Crystal & Case & Functional & Remark & Result \\
\hline
Ge(100)-(2×1), with one H on each dimer atom & etch step (*Ge)GeI3 → *GeI + GeI2(g) (GeI2 leaving; once the site has reacted with 2 HI), 1.28 nm² cell & r2SCAN+rVV10 & not checked against measurements; may include the relief of strain in an etched pit & reaction energy to the adsorbed products, before desorption 0.29 eV \\
H abstraction from CH$_{3}$CH$_{2}$OH* forming CH$_{3}$CH$_{2}$O* and H* on Ru(0001) functionalized with 2.5 acac per nm² & 1.59 nm² cell, acac: acetylacetonate & RPBE//rev-vdW-DF2 & not checked against measurements; an adsorbed state may be short-lived & ΔE of reaction with adsorbates at infinite separation -0.51 eV \\
N$_{2}$H$_{4}$* + Cl* → NH$_{2}$NH* + HCl* on Mo(110) (5.3 Cl/nm² precoverage) & 1.12 nm² cell & optB88-vdW//rev-vdW-DF2 & not checked against measurements; the layer rearranges into a higher form than its reference, and a lower one may exist; an adsorbed state may be short-lived & ΔE of reaction with adsorbates at infinite separation 0.97 eV \\
the reaction CNH2* → CNH* + H* on Co/Si-terminated CoSi2(110) & - & rev-vdW-DF2 & not checked against measurements & ΔE of reaction with adsorbates at infinite separation 0.24 eV \\